According to PBEsol, Ca2SnZrO6 (Fm-3m, #225) has a min. optical phonon freq. at Γ (imag. as negative) of -229.8 cm-1.